r2SCAN run on Tb4RuTe [Pnma], (001) surface finished: work function Φ = 3.04 eV
r2SCAN run on Pd₅Mn₃ [Cmmm, orthorhombic] finished: magnetization M = 0.53 μB/atom
r²SCAN+U run on TiPtO₃ [P-1, triclinic] finished: magnetization M = 0.00 μB/atom
HSE06 run on GeAsN₃ [P2₁, monoclinic] finished: phonon thermal conductivity along a at room temperature from the BTE with HSE06 force constants = 47.14 W m⁻¹ K⁻¹, κ_lat along the b axis at room temperature from the phonon Boltzmann equation in HSE06 = 50.26 W m⁻¹ K⁻¹, κL along c at room temperature (HSE06, phonon BTE) = 43.73 W m⁻¹ K⁻¹, phonon MFP at 50% of cumulative κL at room temperature from the HSE06 Boltzmann transport equation = 225.7 nm, mean phonon thermal conductivity κph at room temperature for isotopically pure material (Boltzmann transport, HSE06) = 47.83 W m⁻¹ K⁻¹, relative contribution of four-phonon processes to the scattering of heat-carrying modes at room temperature, from the Boltzmann transport equation with HSE06 = 6.4 %